Calculated properties

rhombohedral Ru<sub>2</sub>CoMnO<sub>6</sub> (space group R3), periodic 1/1 multilayer by WC (remark: not the ground state) -> volume 10 Å³ per atom